DFT results

[r2SCAN] Al14Ga8MnMg2Sr8Li7N31 (P1, No. 1), neutral Ga vacancy (VGa), Ga-rich: formation energy = 1.21 eV
[r2SCAN] BaW6O12 (R-3), (10-11) surface: ionization energy = 4.52 eV
[r2SCAN] Al2NiSc (010) (Cmcm, No. 63): adsorption energy of whole CH4 in r2SCAN = -0.30 eV
[r2SCANh] Sc3BO6 (Pnma): formation energy = -3.57 eV per atom